DFT results

phonons alone in r2SCAN, at 300 K gives GaPdLi in P$\bar{3}$m1 (spin-orbit: if heavy) a phonon-limited electrical resistivity at 300 K (r2SCAN, including any spin-orbit correction) of 8.86 μΩ·cm and an electron MFP at 300 K (r²SCAN, incl. SOC correction if any) of 11.6 nm.
LDA predicts that In$_2$IrRhMg$_2$ in P4$_2$/nnm has a bulk modulus B of 113 GPa.
r2SCAN+rVV10 predicts that PdRb$_6$Ge$_4$Cl$_{24}$ in C2/m has a mass density of 2.92 g/cm^3 and an atomization energy per atom of 3.15 eV/atom.
r2SCAN with the coupling to phonons gives Be$_4$Hf$_3$C$_5$ in R$\bar{3}$m a γ (r2SCAN) of 2.70 mJ/(mol K²).
vdW-DF-cx predicts that Sn2MoS2 in Amm2 has a magnetization M of 0.00 μ_B/atom.
r2SCAN+rVV10 gives BeGeB22As24 in P-42m a formation enthalpy of -0.10 eV/atom.
r2SCAN gives KSr3Ta4O12 in Im-3 a magnetization M of 0.00 μ_B/atom.
GW (G₀W₀@HSE06) predicts that calcium metavanadate in I4mm (start: HSE06) has a calculated bandgap of 1.57 eV.